Formula & System & Functional & Remark & Intrinsic coercive field from the path's steepest slope (forward) [MV/cm] & Intrinsic coercive field from the path's steepest slope (backward) [MV/cm] \\
\hline
Al,F-codoped polar orthorhombic ZrO2 (Pca2₁) with Al on 3.12% of cation sites and F on 1.56% of anion sites & zero stress, single Zr31AlO63F SQS cell, homogeneous polarization switching with polar and spacer layers interchanged & GGA-PBEsol & the same calculation in r2SCAN+rVV10 missed its lab check; another path to the same state is lower; real films switch at far lower fields & 15.3 & 12.8 \\